DFT results

| formula | space group | functional | bulk modulus B_0 [GPa] |
|---|---|---|---|
| IrNiGe2 | Pmn21 | MACE-MPA-0 (machine-learned potential) | 150 |